Calculated properties

crystal  case  theory  remark  energy of molecular adsorption, with negative values meaning bound [eV]
bare W(110) surface  MoCl5 adsorbed on a full inhibitor layer of pentanenitrile (bound by BuCN → C5H8N* + ½ H2; 2.7 per nm²), less one molecule per cell,, lateral cell area: 1.48 nm²  rev-vdW-DF2//r2SCAN+rVV10  not checked against measurements; its electronic state is in doubt  -4.36
amorphous Si3N4 with surface densities of 4.3 NH2 and 4.3 NH per nm²  (cyclopentadienyl)tris(dimethylamido)hafnium adsorbed on a full inhibitor layer of benzenethiol (bound by PhSH + NH2* → C6H5S* + NH3; 3.4 per nm²), lateral cell area: 1.16 nm²  r2SCAN+rVV10  not checked against measurements; one patch of a glass that a learned potential made; the slab has a lower form  -0.73
bare Ru(0001) surface  HfCl4 adsorbed on a full inhibitor layer of aniline (bound by aniline → C6H6N* + ½ H2; 1.9 per nm²), less one molecule per cell,, lateral cell area: 1.57 nm²  rev-vdW-DF2//r2SCAN+rVV10  not checked against measurements  -2.94
amorphous SiO2 with 4.1 OH per nm²  isopropoxodimethylaluminium adsorbed on a full inhibitor layer of (dimethylamino)trimethylsilane (bound by SiMe3(NMe2) + H* → SiC3H9* + C2H7N; 2.8 per nm²), 1.45 nm² cell  optB88-vdW//r2SCAN+rVV10  not checked against measurements; one patch of a glass that a learned potential made; the slab has a lower form  -0.81